First-principles data

| Formula | Symmetry | Functional | Mean atomic volume [A^3/atom] |
|---|---|---|---|
| Al2In2PAs3 | Amm2 | LDA | 24.1 |